With r²SCAN+rVV10, we obtain for rutile SnO2(110), initially clean, with 4.7 adsorbed H per nm² (1.29 nm² cell) (remark: a rebuilt layer, which a real surface needn't reach; electrons probably enter the slab's conduction band, so it's sensitive to the cell and method; from a provisional projection; sensitive to the slab's thickness) an initial-state average ICOHP of the back bonds to Sn left unbroken, for surface O that gains 1 added H neighbours of -5.78 eV and an average O-Sn back-bond ICOHP after surface modification (unbroken bonds, surface O with 1 added H) of -3.85 eV.